First-principles data

According to r2SCAN+rVV10, BaSb2O4 (C2/m) has a mean Ba on-site force constant of 105 N/m, a mean Sb on-site force constant of 315 N/m and a mean O on-site force constant of 175 N/m.

At the r2SCAN+rVV10 level, Ag2HgSiTe2Se2 (C2) shows a mean Ag on-site force constant of 52 N/m, a mean Hg on-site force constant of 57 N/m, a mean Si on-site force constant of 197 N/m, a mean Te on-site force constant of 116 N/m and a mean Se on-site force constant of 124 N/m.

At the r2SCAN+rVV10 level, β-TeO2 shows a mean Te on-site force constant of 392 N/m and a mean O on-site force constant of 190 N/m.

According to r2SCAN, Sr2Mg(BO3)2 (C2/m) has a mean Sr on-site force constant of 122 N/m, a mean Mg on-site force constant of 164 N/m, a mean B on-site force constant of 621 N/m and a mean O on-site force constant of 304 N/m.

At the r2SCAN+U level, FrNbV2O8 (P-3m1) shows a mean Fr on-site force constant of 26 N/m, a mean Nb on-site force constant of 416 N/m, a mean V on-site force constant of 785 N/m and a mean O on-site force constant of 239 N/m.

According to r2SCAN, CaAl2S4 (Pnma) has a mean Ca on-site force constant of 90 N/m, a mean Al on-site force constant of 169 N/m and a mean S on-site force constant of 142 N/m.

At the r2SCAN level, K2ReH9 (P-62m) shows a mean K on-site force constant of 31 N/m, a mean Re on-site force constant of 1038 N/m and a mean H on-site force constant of 102 N/m.

According to r2SCAN, YCo12B6 (R-3m) has a mean Y on-site force constant of 73 N/m, a mean Co on-site force constant of 230 N/m and a mean B on-site force constant of 180 N/m.